First-principles data

- oxidation of the silicon model compound Si(SiH3)3–H at the Si–H bond with HO2⁻ in water, 4 additional explicit water molecules, 1 M etchant, stepwise oxidation: PBE0-D3(BJ)/SMD//B3LYP-D4 (remark: this method missed its lab check) ΔG‡ at 25 °C (maximum rise in G from the reactants or any prior minimum) 81.5 kJ/mol, log10(k_Eyring/s⁻¹) per bond at 25 °C with 1 mol/L etchant -1.5
- aqueous cleavage of the Si-O bond of Si(NH2)(OH)2-OSiH3 (a cluster model of silicon oxynitride) by HO2⁻ (keeping its O-O bond), 3 additional explicit H₂O, etchant at 1 mol L⁻¹, alternative pathway (associative) rather than the lowest found: ωB97M-V/C-PCM//B3LYP-D4 (remark: this method missed its lab check) ΔG‡ at 25 °C (maximum rise in G from the reactants or any prior minimum) 52.6 kJ/mol